With LDA, we obtain for the (001) facet of Ta2NbC3 (space group Immm) (14.2 Å thick film) a density of states within about 0.2 eV of the Fermi level of 0.418 states/eV per atom. Calculations on the (11-20) facet of Ga2CO (space group P3m1) (10.0 Å thick film) with r2SCAN (remark: doubtful) yield a density of states within about 0.2 eV of the Fermi level of 0.064 states/eV per atom.